First-principles data

diamond cubic Si in Fd-3m, interstitial Ru, charge +1, spin 1/2, about D2d symmetry, nucleus: Si with 4 Si at 2.36 Å, 6.11 Å from the atom with the most spin, mean of 8 alike; HSE (remark: the isotropic part lacks core polarization); ²⁹Si principal hyperfine coupling constant (smallest in magnitude): -0.82 MHz; intermediate-magnitude principal value of the ²⁹Si hyperfine tensor: -0.92 MHz; largest-magnitude principal component of A(²⁹Si): -2.59 MHz
4H-SiC, vacancy-Cl pair (v_Si–Cl_C), 4H polytype, charge +2, spin 3/2, on the hexagonal site of Si and the quasi-cubic site of C, about Cs symmetry, nucleus: Si with 4 C at 1.84 to 1.90 Å, 1.84 Å from the atom with the most spin; HSE (remark: a state with opposed spins is lower; the ground state is unsure; the isotropic part lacks core polarization); ²⁹Si principal hyperfine coupling constant (smallest in magnitude): 11.2 MHz; intermediate-magnitude principal value of the ²⁹Si hyperfine tensor: 11.8 MHz; largest-magnitude principal component of A(²⁹Si): 12.3 MHz